Relaxed structures from a DFT study of an ordered monolayer of the phosphonic acid C6H7O3P (R-PO(OH)2 → RPO3H* + H*, R = phenyl, H* on a surface anion) on bare rutile SnO2(110)

They can include metastable forms, forms that only their symmetry keeps from distorting, and reference structures, such as a clean host or a free molecule. Many lattices were held, and may come from another functional. Learned potentials proposed many of the starting structures, and made any amorphous part.

A slab (12 C, 14 H, 38 O, 2 P and 16 Sn atoms), relaxed in rev-vdW-DF2 with the first 24 atoms held:
82
Lattice="5.2423 3.6658 0 -3.8451 5.4987 0 0 0 42" pbc="T T F"
O 0.697 4.582 1
O 3.318 6.415 1
Sn -0.614 3.666 2.164
Sn 2.007 5.498 2.164
O 0.594 1.937 2.285
O 3.216 3.77 2.285
O -1.823 5.394 2.286
O 0.799 7.226 2.286
Sn 2.619 1.833 2.57
Sn 5.24 3.666 2.57
O 0.697 4.582 3.616
O 3.318 6.415 3.616
O 2.619 1.833 4.556
O 5.24 3.666 4.556
Sn 0.696 4.582 5.634
Sn 3.317 6.415 5.634
O 0.139 2.589 5.745
O 2.76 4.421 5.745
O -1.367 4.743 5.744
O 1.254 6.576 5.744
Sn 1.308 0.917 5.898
Sn 3.93 2.749 5.898
O 2.619 1.833 7.166
O 5.24 3.666 7.166
O 0.713 4.574 7.778
O 3.315 6.402 7.775
Sn -0.614 3.656 9.089
Sn 2.015 5.494 9.126
O 0.564 1.973 9.191
O 3.194 3.808 9.217
O -1.782 5.346 9.158
Sn -3.834 5.487 9.245
O 0.829 7.174 9.192
Sn -1.226 7.325 9.246
O 0.677 4.568 10.447
O -1.918 2.777 10.466
O -3.769 5.46 11.296
O -1.231 7.3 11.308
O 2.793 4.409 12.394
Sn 0.726 4.529 12.512
O 1.25 6.543 12.506
O 0.13 2.561 12.618
Sn 3.312 6.388 12.577
Sn 0.117 8.251 12.585
O -1.333 4.695 12.712
Sn -2.506 6.391 12.657
O -3.84 5.497 13.923
O 2.654 1.883 13.952
O 1.038 4.492 14.551
O 2.982 6.205 14.714
H -0.572 6.968 14.657
H 0.016 0.267 14.987
P 1.666 5.633 15.387
H -1.935 3.918 15.576
O 0.677 6.791 15.612
O -1.522 4.634 16.154
O 0.252 0.667 16.27
H -0.417 6.771 16.631
H 0.531 3.411 16.79
C 2.033 4.95 17.007
P -2.341 5.705 16.98
O -1.248 6.79 17.252
H -1.604 2.655 17.507
C 1.199 3.927 17.48
C 2.949 5.562 17.877
H 0.456 8.283 18.161
C -2.736 5.119 18.629
C 1.23 3.573 18.83
C 1.23 8.295 18.929
H 0.584 2.768 19.191
C 2.971 5.202 19.222
H -0.753 5.537 19.386
C -1.748 5.159 19.627
C 2.091 4.231 19.706
H 3.675 5.689 19.9
C 0.947 7.848 20.221
H -0.053 7.474 20.451
H 2.103 3.966 20.767
C -2.04 4.717 20.916
C 1.926 7.894 21.213
H -1.269 4.754 21.69
H 1.695 7.548 22.224

A slab (12 C, 14 H, 38 O, 2 P and 16 Sn atoms), relaxed in rev-vdW-DF2 with the first 24 atoms held:
82
Lattice="-6.4663 3.6658 0 -5.2423 -3.6658 0 0 0 42" pbc="T T F"
O -7.167 -0.917 1
O -4.546 0.916 1
Sn -5.856 0 2.164
Sn -3.235 1.833 2.164
O -4.648 -1.729 2.285
O -9.686 -0.105 2.286
O -2.027 0.104 2.285
O -7.065 1.728 2.286
Sn -2.623 -1.833 2.57
Sn -0.002 0 2.57
O -7.167 -0.917 3.616
O -4.546 0.916 3.616
O -2.624 -1.833 4.556
O -0.003 0 4.556
Sn -7.167 -0.917 5.634
Sn -4.546 0.916 5.634
O -5.103 -1.077 5.745
O -9.231 -0.756 5.744
O -2.482 0.756 5.745
O -6.61 1.077 5.744
Sn -3.934 -2.749 5.898
Sn -1.313 -0.916 5.898
O -2.623 -1.833 7.166
O -0.002 0 7.166
O -7.166 -0.928 7.778
O -4.538 0.911 7.781
Sn -5.856 -0.008 9.1
Sn -3.231 1.828 9.127
O -4.675 -1.693 9.206
O -9.653 -0.157 9.178
O -2.054 0.145 9.197
O -7.03 1.68 9.177
Sn -9.084 1.824 9.242
Sn -6.464 3.658 9.245
O -7.169 -0.887 10.468
O -4.556 0.895 10.461
O -9.06 1.805 11.294
O -6.438 3.628 11.3
O -2.433 0.745 12.431
O -9.248 -0.794 12.514
Sn -4.503 0.856 12.542
O -5.133 -1.1 12.612
Sn -7.188 -0.928 12.571
Sn -10.383 0.914 12.611
Sn -7.748 2.728 12.622
O -6.567 1.039 12.706
O -9.063 1.824 13.897
O -5.249 -3.619 13.962
O -4.158 0.816 14.601
O -7.531 -1.057 14.693
H -5.854 3.284 14.663
H -2.588 -1.609 14.977
P -3.573 2.008 15.404
O -9.873 -0.563 15.612
H -7.133 0.241 15.587
O -6.731 0.934 16.203
O -2.394 -1.293 16.258
H -5.723 3.086 16.656
H -6.262 -1.392 16.858
C -3.037 1.508 17.048
P -7.607 1.98 17.001
O -6.548 3.1 17.281
C -7.014 -1.805 17.531
H -4.931 0.577 17.525
C -3.96 0.892 17.91
H -10.084 0.942 18.094
C -8.05 1.414 18.644
C -6.7 -2.004 18.877
C -9.35 0.962 18.9
H -5.711 -1.718 19.242
C -3.626 0.669 19.244
H -6.108 1.85 19.484
C -2.382 1.075 19.737
C -7.114 1.478 19.686
H -4.341 0.175 19.907
C -9.707 0.572 20.192
H -10.725 0.226 20.388
H -2.131 0.912 20.788
C -7.476 1.09 20.974
C -8.774 0.637 21.228
H -6.745 1.145 21.785
H -9.059 0.336 22.24

A slab (12 C, 14 H, 38 O, 2 P and 16 Sn atoms), relaxed in rev-vdW-DF2 with the first 24 atoms held:
82
Lattice="5.2423 3.6658 0 -3.8451 5.4987 0 0 0 42" pbc="T T F"
O 0.697 4.582 1
O 3.318 6.415 1
Sn -0.614 3.666 2.164
Sn 2.007 5.498 2.164
O 0.594 1.937 2.285
O 3.216 3.77 2.285
O -1.823 5.394 2.286
O 0.799 7.226 2.286
Sn 2.619 1.833 2.57
Sn 5.24 3.666 2.57
O 0.697 4.582 3.616
O 3.318 6.415 3.616
O 2.619 1.833 4.556
O 5.24 3.666 4.556
Sn 0.696 4.582 5.634
Sn 3.317 6.415 5.634
O 0.139 2.589 5.745
O 2.76 4.421 5.745
O -1.367 4.743 5.744
O 1.254 6.576 5.744
Sn 1.308 0.917 5.898
Sn 3.93 2.749 5.898
O 2.619 1.833 7.166
O 5.24 3.666 7.166
O 0.717 4.565 7.774
O 3.326 6.392 7.775
Sn -0.608 3.656 9.089
O -1.781 5.343 9.148
Sn 2.015 5.488 9.118
O 0.572 1.973 9.216
O 3.191 3.803 9.218
Sn -3.835 5.483 9.239
O 0.833 7.169 9.166
Sn -1.217 7.317 9.258
O -1.924 2.78 10.455
O 0.67 4.588 10.451
O -3.779 5.426 11.277
O -1.189 7.257 11.329
O 2.79 4.395 12.381
Sn 0.731 4.539 12.529
Sn 3.338 6.371 12.543
O 0.143 2.572 12.576
Sn -2.532 6.37 12.63
O 1.276 6.536 12.573
Sn 0.125 8.236 12.633
O -1.325 4.685 12.743
O -0.015 0.025 13.913
O 2.585 1.885 13.921
O 1.097 4.524 14.606
O 3.171 6.099 14.704
H 2.561 1.869 14.933
H 0.055 0.262 15.163
P 1.878 5.576 15.409
H -1.807 3.9 15.534
O 1.081 6.893 15.682
O -1.396 4.619 16.096
H 0.152 6.86 16.155
O 0.256 0.514 16.262
O -1.241 7.031 16.552
P -2.154 5.827 16.776
H 0.68 3.39 16.855
C 2.203 4.907 17.042
H -1.49 2.681 17.532
C 1.37 3.892 17.532
C 3.097 5.559 17.908
H 0.942 8.417 18.411
C -2.267 5.474 18.53
C 1.424 3.541 18.882
H -0.247 6.14 18.942
C -3.442 4.927 19.064
H 0.78 2.742 19.258
C 3.137 5.208 19.255
C -1.162 5.712 19.361
C 2.297 4.203 19.745
H -1.419 2.061 19.929
C 1.731 8.299 20.427
C -1.234 5.404 20.719
H 2.328 3.932 20.804
H 0.809 7.885 20.843
C -2.411 4.869 21.253
H -0.367 5.578 21.361
H -2.468 4.635 22.319

A slab (12 C, 14 H, 54 O, 2 P and 24 Sn atoms), relaxed in rev-vdW-DF2 with the first 36 atoms held:
106
Lattice="7.8635 5.4987 0 -3.8451 5.4987 0 0 0 42" pbc="T T F"
O 0.697 4.582 1
O 3.318 6.415 1
O 5.939 8.248 1
Sn -0.614 3.666 2.164
Sn 2.007 5.498 2.164
Sn 4.628 7.331 2.164
O 0.594 1.937 2.285
O 3.216 3.77 2.285
O -1.823 5.394 2.286
O 5.837 5.603 2.285
O 0.799 7.226 2.286
O 3.42 9.059 2.286
Sn 2.619 1.833 2.57
Sn 5.24 3.666 2.57
Sn 7.861 5.499 2.57
O 0.697 4.582 3.616
O 3.318 6.415 3.616
O 5.939 8.248 3.616
O 2.619 1.833 4.556
O 5.24 3.666 4.556
O 7.861 5.499 4.556
Sn 0.696 4.582 5.634
Sn 3.317 6.415 5.634
Sn 5.939 8.248 5.634
O 0.139 2.589 5.745
O 2.76 4.421 5.745
O -1.367 4.743 5.744
O 5.381 6.254 5.745
O 1.254 6.576 5.744
O 3.875 8.409 5.744
Sn 1.308 0.917 5.898
Sn 3.929 2.749 5.898
Sn 6.551 4.582 5.898
O 2.619 1.833 7.166
O 5.24 3.666 7.166
O 7.861 5.499 7.166
O -1.915 2.742 7.775
O 0.7 4.57 7.774
O 3.328 6.406 7.776
Sn -0.609 3.659 9.111
Sn 2.016 5.493 9.098
Sn 4.632 7.323 9.107
O 0.573 1.972 9.225
O 3.192 3.811 9.186
O -1.787 5.347 9.203
O 5.807 5.639 9.191
O 0.839 7.175 9.162
Sn -1.211 7.328 9.246
O 3.455 9.005 9.166
Sn 4.017 10.985 9.242
Sn 1.402 9.155 9.251
O 0.714 4.591 10.444
O 5.931 8.239 10.447
O 3.311 6.419 10.472
O -1.149 7.333 11.307
O 1.41 9.133 11.301
O 4.002 10.936 11.297
O 0.161 2.562 12.448
O -1.347 4.725 12.434
Sn -1.913 2.746 12.535
Sn 0.702 4.562 12.522
Sn -2.51 6.386 12.527
O 2.751 4.416 12.588
O 5.393 6.268 12.566
Sn 3.332 6.403 12.563
O 3.899 8.394 12.64
O 1.263 6.542 12.688
Sn 0.116 8.26 12.686
Sn 2.689 10.064 12.658
O -3.762 5.466 13.937
O 5.23 3.707 13.966
O -1.216 7.229 13.951
O -1.661 2.891 14.606
O 0.49 4.353 14.626
O 3.435 6.298 14.639
H -0.03 0.631 14.697
H 2.057 2.042 14.726
H 2.004 8.744 15.085
P -0.33 3.196 15.354
O 0.55 1.964 15.537
H 1.15 5.482 15.634
P 2.863 6.879 15.933
O 2.613 8.406 15.927
H 5.146 5.156 16.067
H -2.501 4.944 16.218
O 1.501 6.171 16.287
C -0.751 3.9 16.945
C 5.087 5.687 17.018
C -1.838 4.774 17.07
C 4.046 6.598 17.235
H 3.005 10.264 17.828
H 0.952 2.997 17.923
C 0.099 3.671 18.037
C 6.042 5.476 18.011
C -2.063 5.427 18.281
H -2.899 6.124 18.367
C 3.961 7.298 18.448
H 3.15 8.013 18.612
C -0.139 4.317 19.249
C 5.963 6.179 19.215
C -1.215 5.2 19.368
C 4.924 7.088 19.433
H 6.72 6.024 19.988
H 0.526 4.143 20.098
H -1.391 5.719 20.314
H 4.87 7.645 20.371

A slab (12 C, 14 H, 54 O, 2 P and 24 Sn atoms), relaxed in rev-vdW-DF2 with the first 36 atoms held:
106
Lattice="-9.0874 1.8329 0 1.2239 -7.3316 0 0 0 42" pbc="T T F"
O -0.701 -4.583 1
O -7.167 -0.917 1
O -4.546 0.916 1
Sn -2.011 -5.499 2.164
Sn 0.61 -3.666 2.164
Sn -5.856 0 2.164
O -5.841 -5.604 2.286
O -3.22 -3.771 2.286
O -7.269 -3.562 2.285
O -0.599 -1.938 2.286
O -4.648 -1.729 2.285
O -2.027 0.104 2.285
Sn -5.245 -3.666 2.57
Sn -2.623 -1.833 2.57
Sn -0.002 0 2.57
O -0.701 -4.583 3.616
O -7.167 -0.917 3.616
O -4.546 0.916 3.616
O -5.245 -3.666 4.556
O -2.624 -1.833 4.556
O -0.003 0 4.556
Sn -0.701 -4.582 5.634
Sn -7.167 -0.917 5.634
Sn -4.546 0.916 5.634
O -1.258 -6.576 5.745
O -2.765 -4.422 5.744
O -7.725 -2.91 5.745
O -0.144 -2.589 5.744
O -5.103 -1.077 5.745
O -6.61 1.077 5.744
Sn -6.555 -4.582 5.898
Sn -3.934 -2.749 5.898
Sn -1.313 -0.916 5.898
O -5.245 -3.666 7.166
O -2.623 -1.833 7.166
O -0.002 0 7.166
O -3.329 -6.405 7.773
O -0.698 -4.583 7.771
O -7.176 -0.908 7.77
Sn -2.014 -5.496 9.099
Sn 0.606 -3.665 9.104
Sn -5.859 0.005 9.094
O -5.812 -5.639 9.221
O -3.191 -3.814 9.186
O -7.299 -3.516 9.202
O -0.571 -1.982 9.188
O -4.684 -1.679 9.169
Sn -0.01 0.001 9.243
O -2.062 0.152 9.173
Sn -5.242 -3.656 9.256
Sn -2.628 -1.83 9.252
O -0.715 -4.584 10.443
O -7.148 -0.923 10.437
O -4.543 0.906 10.456
O -5.203 -3.637 11.326
O -2.675 -1.784 11.299
O -0.04 -0.001 11.298
O -0.149 -2.557 12.434
Sn -3.332 -6.397 12.534
Sn -0.722 -4.541 12.528
O -7.736 -2.911 12.467
Sn -7.193 -0.915 12.514
O -6.618 1.062 12.547
O -1.272 -6.528 12.62
Sn -6.555 -4.585 12.554
O -2.776 -4.407 12.572
Sn -1.349 -0.906 12.647
Sn -3.915 -2.707 12.703
O -5.141 -1.053 12.679
O -9.034 1.813 13.95
O -5.259 -3.73 13.968
O -2.593 -1.818 13.98
O -3.402 -6.253 14.605
O -0.52 -4.361 14.594
O -7.423 -1.119 14.622
H -7.937 -4.843 14.704
H -5.787 -3.414 14.759
H -2.762 -1.025 15.15
P -8.272 -2.258 15.35
O -7.44 -3.516 15.552
H -6.158 -0.844 15.555
H -2.778 -4.134 15.948
P -4.309 0.329 15.897
H -0.131 -1.435 16.047
O -2.891 -0.312 15.95
O -5.316 -0.858 16.13
C 0.398 -3.342 16.927
C -3.068 -4.458 16.951
C -0.04 -2.01 16.971
C -3.246 -5.824 17.224
H -3.135 -2.459 17.746
C -3.266 -3.521 17.964
C 0.533 -4.078 18.111
H -8.194 -3.276 18.063
C -0.344 -1.42 18.197
H -0.693 -0.385 18.223
C -3.619 -6.248 18.508
H -5.013 0.022 18.706
C -3.63 -3.944 19.244
C 0.227 -3.482 19.335
C -0.208 -2.155 19.378
C -3.804 -5.303 19.517
H -3.786 -3.206 20.036
H 0.331 -4.055 20.259
H -0.445 -1.691 20.338
H -4.099 -5.629 20.517

A slab (12 C, 14 H, 54 O, 2 P and 24 Sn atoms), relaxed in rev-vdW-DF2 with the first 36 atoms held:
106
Lattice="7.8635 5.4987 0 -3.8451 5.4987 0 0 0 42" pbc="T T F"
O 0.697 4.582 1
O 3.318 6.415 1
O 5.939 8.248 1
Sn -0.614 3.666 2.164
Sn 2.007 5.498 2.164
Sn 4.628 7.331 2.164
O 0.594 1.937 2.285
O 3.216 3.77 2.285
O -1.823 5.394 2.286
O 5.837 5.603 2.285
O 0.799 7.226 2.286
O 3.42 9.059 2.286
Sn 2.619 1.833 2.57
Sn 5.24 3.666 2.57
Sn 7.861 5.499 2.57
O 0.697 4.582 3.616
O 3.318 6.415 3.616
O 5.939 8.248 3.616
O 2.619 1.833 4.556
O 5.24 3.666 4.556
O 7.861 5.499 4.556
Sn 0.696 4.582 5.634
Sn 3.317 6.415 5.634
Sn 5.939 8.248 5.634
O 0.139 2.589 5.745
O 2.76 4.421 5.745
O -1.367 4.743 5.744
O 5.381 6.254 5.745
O 1.254 6.576 5.744
O 3.875 8.409 5.744
Sn 1.308 0.917 5.898
Sn 3.929 2.749 5.898
Sn 6.551 4.582 5.898
O 2.619 1.833 7.166
O 5.24 3.666 7.166
O 7.861 5.499 7.166
O -1.925 2.756 7.772
O 0.692 4.586 7.773
O 3.314 6.419 7.775
Sn -0.614 3.666 9.106
Sn 2.01 5.503 9.103
Sn 4.625 7.332 9.097
Sn 2.624 1.839 9.242
O 0.564 1.978 9.206
O 3.187 3.82 9.173
O -1.796 5.352 9.222
O 5.802 5.65 9.167
O 0.834 7.186 9.186
O 3.45 9.014 9.184
Sn 5.24 3.67 9.254
Sn 7.852 5.496 9.251
O 0.714 4.58 10.437
O 5.933 8.226 10.441
O 3.327 6.416 10.47
O 2.648 1.876 11.297
O 5.235 3.697 11.305
O 7.795 5.483 11.316
O -1.375 4.75 12.407
O 0.141 2.592 12.462
Sn -1.922 2.771 12.517
Sn 0.684 4.597 12.518
Sn -2.536 6.412 12.531
O 1.233 6.574 12.547
O 2.737 4.452 12.627
Sn 3.292 6.448 12.56
O 3.891 8.429 12.607
Sn 3.94 2.781 12.658
Sn 6.511 4.582 12.702
O 5.363 6.294 12.688
O -1.243 7.273 13.941
O -3.764 5.486 13.965
O 1.39 9.135 13.977
O -1.654 2.923 14.619
O 0.435 4.477 14.582
O 3.158 6.529 14.64
H -0.036 0.617 14.741
H 2.027 2.141 14.691
H 4.56 4.022 15.108
P -0.291 3.336 15.348
H 5.514 7.276 15.503
O 0.57 2.099 15.564
O 3.908 4.372 15.914
P 3.788 5.916 15.892
H -1.018 6.036 16.111
O 5.252 6.478 16.078
H 2.736 8.465 16.686
C -0.851 4.033 16.904
C -1.197 5.389 16.972
C 2.789 6.381 17.292
C 2.434 7.731 17.438
H -0.792 2.137 17.946
C -1.057 3.195 18.01
H 2.638 4.38 18.097
C -1.764 5.903 18.137
H 1.8 1.46 18.175
C 2.377 5.432 18.237
C 1.68 8.129 18.54
H 5.242 3.68 18.649
C -1.621 3.717 19.174
C -1.982 5.067 19.235
C 1.621 5.84 19.336
C 1.279 7.185 19.49
H -1.794 3.065 20.033
H 1.282 5.101 20.065
H -2.435 5.468 20.145
H 0.681 7.498 20.349

A slab (6 C, 7 H, 35 O, 1 P and 16 Sn atoms), relaxed in rev-vdW-DF2 with the first 24 atoms held:
65
Lattice="5.2423 3.6658 0 -3.8451 5.4987 0 0 0 42" pbc="T T F"
O 0.697 4.582 1
O 3.318 6.415 1
Sn -0.614 3.666 2.164
Sn 2.007 5.498 2.164
O 0.594 1.937 2.285
O 3.216 3.77 2.285
O -1.823 5.394 2.286
O 0.799 7.226 2.286
Sn 2.619 1.833 2.57
Sn 5.24 3.666 2.57
O 0.697 4.582 3.616
O 3.318 6.415 3.616
O 2.619 1.833 4.556
O 5.24 3.666 4.556
Sn 0.696 4.582 5.634
Sn 3.317 6.415 5.634
O 0.139 2.589 5.745
O 2.76 4.421 5.745
O -1.367 4.743 5.744
O 1.254 6.576 5.744
Sn 1.308 0.917 5.898
Sn 3.93 2.749 5.898
O 2.619 1.833 7.166
O 5.24 3.666 7.166
O -1.914 2.759 7.778
O 0.685 4.575 7.778
Sn -0.613 3.665 9.136
Sn 2.008 5.498 9.086
Sn 2.626 1.837 9.243
O 0.567 1.977 9.216
Sn 5.235 3.661 9.243
O 3.186 3.815 9.16
O -1.793 5.353 9.222
O 0.831 7.181 9.168
O 0.724 4.595 10.457
O 3.296 6.396 10.458
O 2.665 1.87 11.303
O 5.194 3.634 11.303
O 0.148 2.579 12.404
O -1.366 4.749 12.425
Sn 1.308 0.919 12.524
Sn -1.907 2.738 12.55
Sn 0.705 4.561 12.548
O 2.767 4.413 12.673
O 1.271 6.549 12.661
Sn 0.1 8.228 12.693
O 0.027 0.07 13.958
O 2.555 1.82 13.962
O -1.687 2.931 14.592
O 0.458 4.404 14.597
H -3.222 5.253 14.723
H -1.191 6.621 14.705
P -0.884 4.061 15.327
O -1.753 5.31 15.52
H 1.419 2.514 16.159
C -0.424 3.354 16.907
C 0.752 2.601 17.018
H -2.197 4.078 17.914
C -1.284 3.486 18.006
C 1.063 1.972 18.223
H -1.869 6.877 18.3
C -0.964 2.859 19.21
C 0.205 2.1 19.318
H -1.632 2.959 20.068
H 0.45 1.608 20.262

A slab (6 C, 7 H, 35 O, 1 P and 16 Sn atoms), relaxed in rev-vdW-DF2 with the first 24 atoms held:
65
Lattice="-6.4663 3.6658 0 -5.2423 -3.6658 0 0 0 42" pbc="T T F"
O -7.167 -0.917 1
O -4.546 0.916 1
Sn -5.856 0 2.164
Sn -3.235 1.833 2.164
O -4.648 -1.729 2.285
O -9.686 -0.105 2.286
O -2.027 0.104 2.285
O -7.065 1.728 2.286
Sn -2.623 -1.833 2.57
Sn -0.002 0 2.57
O -7.167 -0.917 3.616
O -4.546 0.916 3.616
O -2.624 -1.833 4.556
O -0.003 0 4.556
Sn -7.167 -0.917 5.634
Sn -4.546 0.916 5.634
O -5.103 -1.077 5.745
O -9.231 -0.756 5.744
O -2.482 0.756 5.745
O -6.61 1.077 5.744
Sn -3.934 -2.749 5.898
Sn -1.313 -0.916 5.898
O -2.623 -1.833 7.166
O -0.002 0 7.166
O -7.166 -0.911 7.777
O -4.552 0.919 7.777
Sn -5.859 0.004 9.121
Sn -3.236 1.834 9.097
Sn -5.244 -3.66 9.245
Sn -2.629 -1.832 9.247
O -4.681 -1.68 9.173
O -9.657 -0.146 9.195
O -2.056 0.147 9.201
O -7.037 1.689 9.205
O -7.177 -0.927 10.453
O -4.53 0.92 10.455
O -5.237 -3.635 11.304
O -2.656 -1.829 11.309
O -6.62 1.096 12.419
O -5.092 -1.097 12.49
Sn -7.158 -0.906 12.542
Sn -4.555 0.909 12.546
Sn -1.326 -0.894 12.565
O -9.225 -0.763 12.629
O -2.498 0.784 12.61
Sn -10.396 0.904 12.666
O -2.621 -1.767 13.969
O -0.062 0.013 13.97
O -6.979 -0.684 14.587
O -4.802 0.78 14.589
H -8.525 1.579 14.746
H -6.433 3.003 14.737
P -6.14 0.415 15.326
O -6.972 1.68 15.562
H -6.537 -2.269 16.404
C -5.609 -0.368 16.852
C -5.923 -1.709 17.113
H -4.555 1.397 17.541
C -4.811 0.355 17.752
C -5.439 -2.322 18.271
H -5.68 -3.37 18.464
C -4.33 -0.264 18.904
C -4.643 -1.602 19.163
H -3.702 0.297 19.599
H -4.259 -2.085 20.064

A slab (6 C, 7 H, 35 O, 1 P and 16 Sn atoms), relaxed in rev-vdW-DF2 with the first 24 atoms held:
65
Lattice="5.2423 3.6658 0 -3.8451 5.4987 0 0 0 42" pbc="T T F"
O 0.697 4.582 1
O 3.318 6.415 1
Sn -0.614 3.666 2.164
Sn 2.007 5.498 2.164
O 0.594 1.937 2.285
O 3.216 3.77 2.285
O -1.823 5.394 2.286
O 0.799 7.226 2.286
Sn 2.619 1.833 2.57
Sn 5.24 3.666 2.57
O 0.697 4.582 3.616
O 3.318 6.415 3.616
O 2.619 1.833 4.556
O 5.24 3.666 4.556
Sn 0.696 4.582 5.634
Sn 3.317 6.415 5.634
O 0.139 2.589 5.745
O 2.76 4.421 5.745
O -1.367 4.743 5.744
O 1.254 6.576 5.744
Sn 1.308 0.917 5.898
Sn 3.93 2.749 5.898
O 2.619 1.833 7.166
O 5.24 3.666 7.166
O -1.909 2.752 7.778
O 0.69 4.569 7.778
Sn -0.61 3.661 9.137
Sn 2.011 5.494 9.087
O 0.57 1.973 9.224
O 3.188 3.811 9.17
O -1.79 5.349 9.214
O 0.834 7.177 9.156
Sn -1.215 7.331 9.243
Sn 1.394 9.154 9.243
O 0.723 4.596 10.459
O 3.296 6.396 10.458
O -1.168 7.35 11.302
O 1.361 9.115 11.302
O 0.149 2.571 12.424
O -1.364 4.74 12.408
Sn -1.921 2.758 12.549
Sn -2.524 6.399 12.524
Sn 0.691 4.581 12.552
Sn 3.925 2.756 12.692
O 2.754 4.436 12.66
O 1.259 6.572 12.676
O -3.769 5.494 13.961
O -1.243 7.249 13.956
O -1.669 2.911 14.6
O 0.472 4.386 14.596
H -0.021 0.693 14.706
H 2 2.062 14.722
P -0.327 3.251 15.328
O 0.546 2.003 15.513
H -2.616 4.813 16.194
C -0.78 3.936 16.921
C -1.951 4.694 17.051
H 0.984 3.169 17.909
C 0.075 3.766 18.018
C -2.262 5.285 18.275
H -3.173 5.88 18.37
C -0.243 4.358 19.24
C -1.409 5.118 19.368
H 0.423 4.229 20.096
H -1.654 5.581 20.326
